Simulation summary

According to DFT-r2SCAN, ordered Ga0.8Al0.2P (space group I-4m2, #119) has a computed bandgap of 1.85 eV.

According to DFT-HSE06, Au3Ni4In2 (space group C2/m, #12) (under biaxial strain of -2% in the (001) plane) has a computed bandgap of 0.00 eV.

At the DD-r²SCANH level, Al3B3N3SbP2 (space group P31m, #157) (under biaxial strain of +0.75% in the (0001) plane) shows a computed bandgap of 1.43 eV.

According to DFT-HSE06, La5CoSn (space group P4/mmm, #123) (under biaxial strain of -1.2% in the (001) plane) has a computed bandgap of 0.00 eV.

According to DD-RSH-CAM, C8H8BrNSe2 (space group P2_1, #4) has a computed bandgap of 3.01 eV.

At the DFT-HSE06 level, MgCdZn4Te6 (space group P3m1, #156) shows a computed bandgap of 1.86 eV.

According to PBEsol+DMFT, MnRh2Ga4 (space group P4/mmm, #123) has a computed bandgap of 0.00 eV.

According to DFT-HSE06, C40 TaSi2 (space group P6422) has a computed bandgap of 0.00 eV. Experimentally, it has a band gap of 0 eV (a metal, no gap).

At the DFT-HSE06 level, IrAg2Cu2Al5 (space group Cm, #8) shows a computed bandgap of 0.00 eV.

At the HSE06+D3 level, C2N4O4Te3 (space group C2/c, #15) (at a pressure of 3 GPa) shows a computed bandgap of 0.83 eV.

At the TPSS level, VPt2Te6 (space group P-3m1, #164) shows a computed bandgap of 0.00 eV.

According to HSEsol, Ni2PdAuSn2 (space group P4/nmm, #129) has a computed bandgap of 0.00 eV.